DFT results

According to HISS, the Pt7Pd2(0001) surface (P-31m) (13.5 Å thick layer) has a WF of 6.0 eV.

At the GGA-PBEsol level, NbMo2WIr8Al4 (I4/mmm) shows a DOS near EF (about ±0.4 eV) of 0.350 states/eV per atom and an E_mix (ref. MoWIr4Al2 and NbMoIr4Al2, both P4/mmm) of -7.274 meV atom⁻¹.

According to r2SCAN meta-GGA, Pd3Zn2O8 (C2/m) has an average distance d_avg from Pd to the 6 nearest atoms of 2.005 Å.

At the OFR2 level, the neutral Va_Sc defect (site 2 of 3) in Sc2Se3 (P-31c) (40-atom cell, Se-rich growth conditions) (remark: doubtful: it includes the strain energy of another functional's geometry) shows a defect formation energy of 2.3 eV.

According to HSE06 hybrid DFT, the Sc5Ru4In(1 0 1) surface (P4/mmm) (12.6 Å thick layer) has a calculated energy gap of 0.0 eV.

According to MGGAC, the neutral Va_Ga defect (6-fold site) in ordered In1.5Ga1.5S4 (Imm2) (28-atom simulation cell) has a DOS near EF (about ±0.4 eV) of 0.093 states/eV per atom.

According to HSE06 hybrid DFT, the Ti5Sn(1 0 0) surface (Cmmm) (6.0 Å thick layer) has a calculated energy gap of 0.0 eV.

According to HSE06 hybrid DFT, Pb5SnS6 (C2/m) has a calculated energy gap of 0.6 eV.

At the PET-OMat-S (machine-learned potential) level, the neutral Va_Ga defect (site 2 of 2) in HgGa2S2Se2 (C2) (35-atom supercell, referenced to the pure elements) shows a defect formation energy of 3.3 eV.

At the r2SCAN meta-GGA level, AuAg2 (Immm) shows a DOS near EF (about ±0.4 eV) of 0.266 states/eV per atom.

According to r2SCAN meta-GGA, Sr3Al3SiGeNbO14 (P3) has a strong optical absorption onset E_onset at 10 μm⁻¹ of 4.529 eV, a reflectance R at λ = 589 nm of 8.821 %, an optical constant n at 589 nm of 1.845, an extinction coefficient at 589 nm of 0.000, an optical constant n at 193 nm of 1.952 and an extinction coefficient at 193 nm of 0.487.

At the DFT-LDA level, In9Sn2Bi (P4/mmm) shows a DOS near EF (about ±0.4 eV) of 0.498 states/eV per atom.